{"formula": "orthorhombic TiRuCoCu intermetallic", "sg": "Pmmm", "xc": "PBEsol+SOC", "net spin moment [μ_B/atom]": 0.33}
{"formula": "monoclinic Fe2Pd8Ru intermetallic", "sg": "C2/m", "xc": "DFT (PBEsol)", "net spin moment [μ_B/atom]": 0.82}
{"formula": "tetragonal Rh6FeCuGa8 intermetallic", "sg": "I4/mmm", "xc": "DFT (PBEsol)", "net spin moment [μ_B/atom]": 0.09}
{"formula": "NiC2O4", "sg": "P21/c", "xc": "MS-PBEl", "net spin moment [μ_B/atom]": 0.00}
{"formula": "monoclinic strontium copper chromium sulfide SrCuCrS3", "sg": "P21/m", "case": "up-down-up-down spin configuration", "xc": "HSE06 hybrid DFT", "net spin moment [μ_B/atom]": 0.00}
{"formula": "hexagonal UPdIn intermetallic", "sg": "P-62m", "xc": "optB88-vdW+SOC", "net spin moment [μ_B/atom]": 0.65, "experimental value": "saturation moment per atom 0.1 μB (ZrNiAl type, single crystal, square-up +-++- structure below 8.5 K, neutron diffraction)"}
{"formula": "cubic DyPtPb intermetallic", "sg": "F-43m", "case": "at the lattice parameters of DyAuPb", "xc": "PBEsol+SOC", "net spin moment [μ_B/atom]": 1.61}
{"formula": "trigonal niobium vanadium iodide NbVI6", "sg": "P-31m", "xc": "r2SCAN+D3(BJ)", "net spin moment [μ_B/atom]": 0.25}
{"formula": "tetragonal FeRh4Zn2Sn intermetallic", "sg": "P4/mmm", "xc": "DFT (PBEsol)", "net spin moment [μ_B/atom]": 0.55}
{"formula": "U2Co3Si", "sg": "P63/mmc", "xc": "HSE06 hybrid DFT", "net spin moment [μ_B/atom]": 0.37}
{"formula": "orthorhombic cesium uranium titanium telluride CsUTiTe5", "sg": "Pmma", "xc": "HSE06 hybrid DFT", "net spin moment [μ_B/atom]": 0.25}
{"formula": "monoclinic tungsten vanadium selenide W2VSe6", "sg": "C2/m", "xc": "HSE06 hybrid DFT", "net spin moment [μ_B/atom]": 0.13}
{"formula": "tetragonal Sc5CoGa4 intermetallic", "sg": "P4/mmm", "case": "-3% biaxial strain parallel to (001)", "xc": "MS-PBEl", "net spin moment [μ_B/atom]": 0.08}
{"formula": "monoclinic chromium tantalum nitride CrTaN2", "sg": "Cm", "xc": "HSE06 hybrid DFT", "net spin moment [μ_B/atom]": 0.00}
{"formula": "Fe2Co3Ga", "sg": "Cmmm", "xc": "DFT (PBEsol)", "net spin moment [μ_B/atom]": 1.61}
{"formula": "hexagonal manganese selenide Mn3Se4", "sg": "P63/m", "case": "ferromagnetic", "xc": "HSE06 hybrid DFT", "net spin moment [μ_B/atom]": 1.86}
{"formula": "rhombohedral SrBiFeTiO6", "sg": "R3", "xc": "B1WC", "remark": "not the ground state", "net spin moment [μ_B/atom]": 0.50}
{"formula": "monoclinic Ni5Sn intermetallic", "sg": "C2/m", "case": "AFM, alternating (010) planes", "xc": "r2SCAN meta-GGA", "net spin moment [μ_B/atom]": 0.00}
{"formula": "tetragonal Ag2CoSiTe4", "sg": "I-42m", "xc": "DFT (PBEsol)", "net spin moment [μ_B/atom]": 0.23}
{"formula": "orthorhombic molybdenum tantalum vanadium selenide Mo2TaVSe8", "sg": "Pmm2", "xc": "HSE12s", "net spin moment [μ_B/atom]": 0.14}
{"formula": "orthorhombic iridium chromium bismuth oxide IrCr2BiO8", "sg": "Cmmm", "xc": "DFT-LDA", "net spin moment [μ_B/atom]": 0.33}
{"formula": "cubic RaSrCaFeS6", "sg": "F-43m", "case": "AFM, alternating (001) planes", "xc": "HSE06 hybrid DFT", "net spin moment [μ_B/atom]": 0.00}
{"formula": "tetragonal Ti4MnAu3 intermetallic", "sg": "P4/mmm", "xc": "r2SCAN meta-GGA", "net spin moment [μ_B/atom]": 0.23}
{"formula": "cubic DyAgCu4 intermetallic", "sg": "F-43m", "xc": "HSE06 hybrid DFT", "remark": "doubtful: the run may have ended in a false, metastable or unconverged electronic or spin state", "net spin moment [μ_B/atom]": 0.80, "experimental value": "saturation moment per atom 1.47 μB (AuBe5 type, polycrystal, 4.2 K, extrapolated to infinite field, Faraday magnetization)"}
{"formula": "orthorhombic barium manganese oxide Ba3Mn2O5", "sg": "Immm", "case": "at the lattice parameters of Ba3Cu2O5", "xc": "HSE06 hybrid DFT", "net spin moment [μ_B/atom]": 0.69}
{"formula": "orthorhombic barium cobalt silver nitride Ba2CoAgN2", "sg": "Pmmm", "xc": "r2SCAN meta-GGA", "net spin moment [μ_B/atom]": 0.00}
{"formula": "Ta2VO6", "sg": "P42/mnm", "xc": "DFT (PBEsol)", "remark": "not the ground state", "net spin moment [μ_B/atom]": 0.32}
{"formula": "orthorhombic hafnium titanium vanadium oxide Hf2TiVO8", "sg": "Pmm2", "case": "-0.8% uniaxial strain parallel to [010]", "xc": "r2SCAN meta-GGA", "net spin moment [μ_B/atom]": 0.08}
{"formula": "MgCoSn2O6", "sg": "R3", "xc": "r2SCAN meta-GGA", "net spin moment [μ_B/atom]": 0.30}
{"formula": "hexagonal manganese oxide Mn3O", "sg": "P6322", "case": "at the lattice parameters of Mn3N", "xc": "DFT (PBEsol)", "net spin moment [μ_B/atom]": 0.70}
{"formula": "CsIrF6", "sg": "R-3m", "case": "+1.5% uniaxial strain along [0001], other dimensions held", "xc": "MN15-L", "net spin moment [μ_B/atom]": 0.25}
{"formula": "orthorhombic iron gold silicide Fe2Au5Si", "sg": "Pbam", "xc": "r2SCAN meta-GGA", "remark": "not the ground state", "net spin moment [μ_B/atom]": 0.81}